First-principles data

Pd2NdSi [Pnma], (101) face; r2SCAN; surface energy γ 1.2 J/m2
RhFe2B2 [P4/mbm], (301) face; r2SCAN; surface energy γ 2.3 J/m2
BaMn2O4 [Pbcm]; r2SCAN; ΔE_f -2.4 eV per atom
Hf5N2 [C2/c]; LDA; calculated density 13.92 g/cc; E_compound − E_competing phases 16 meV per atom; N(E_F) 0.58 per eV per atom